Computed values

r²SCAN predicts that tetragonal OsU2C2 [#139] has a G of 60.2 GPa, a modulus of elasticity of 163 GPa, a Poisson's ratio (μ) of 0.36, a density of 15.2 g cm⁻³, a bulk modulus of 189 GPa and a universal anisotropy of 1.7.

r²SCAN predicts that monoclinic Pd3Mg2O8 [#12] has a G of 52.4 GPa, a modulus of elasticity of 140 GPa, a Poisson's ratio (μ) of 0.33, a density of 5.60 g cm⁻³, a bulk modulus of 133 GPa and a universal anisotropy of 1.4.

r²SCAN gives pyrochlore bismuth stannate [#227] a G of 79.8 GPa, a modulus of elasticity of 208 GPa, a Poisson's ratio (μ) of 0.30, a density of 8.50 g cm⁻³, a bulk modulus of 176 GPa and a universal anisotropy of 0.01.

r²SCAN gives orthorhombic Pt2PdFe3 [#74] a G of 82.0 GPa, a modulus of elasticity of 217 GPa, a Poisson's ratio (μ) of 0.32, a density of 13.3 g cm⁻³, a bulk modulus of 204 GPa and a universal anisotropy of 0.90.